{"compound": "GaPOTeSe2", "space_group": "P1", "method": "hybrid DFT (HSE06)", "formation energy [eV per atom]": -0.7}
{"compound": "Y2HfIn3", "space_group": "P4/mmm", "method": "DFT (r2SCAN)", "formation energy [eV per atom]": -0.5}
{"compound": "MgCdHg2Te4", "space_group": "P-42m", "method": "DFT (r2SCAN)", "formation energy [eV per atom]": -0.5}
{"compound": "Sr2HfSe4", "space_group": "Pbam", "method": "SevenNet-l3i5+D3(BJ) (machine-learned potential)", "formation energy [eV per atom]": -1.8}
{"compound": "Pd3B2", "space_group": "R-3c", "method": "DFT (r2SCAN)", "formation energy [eV per atom]": -0.2}
{"compound": "BaSrCdP2", "space_group": "Cmc21", "method": "mBEEF", "remark": "doubtful: it includes the strain energy of another functional's geometry", "formation energy [eV per atom]": -1.1}
{"compound": "Sc2YN3", "space_group": "P21/m", "method": "PET-OMAD-S (machine-learned potential)", "formation energy [eV per atom]": -2.0}
{"compound": "Ag2ZnPbS2Te2", "space_group": "Fmm2", "method": "DFT-LDA", "formation energy [eV per atom]": -0.2}
{"compound": "TaAlW2", "space_group": "Fm-3m", "method": "DFT-LDA", "formation energy [eV per atom]": 0.1}
{"compound": "BaSr2MgTe4", "space_group": "Cmmm", "method": "DFT (PBEsol)", "formation energy [eV per atom]": -1.5}
{"compound": "MgHfO3", "space_group": "R3c", "method": "DFT-LDA", "formation energy [eV per atom]": -3.5}
{"compound": "MgHg3SeTe3", "space_group": "Amm2", "method": "AM05", "formation energy [eV per atom]": -0.4}